DFT results

Calculations on V_O–F complex near the a-HfO₂/a-InGa₃Zn₂O₈ interface (z = 2.0 Å into amorphous HfO₂, with z = 0 at interface 1) with r2SCAN (remark: one site in one model; shallow levels aren't counted) yield a most stable charge state over the full EF range of the a-InGa₃Zn₂O₈ bandgap of 1 e.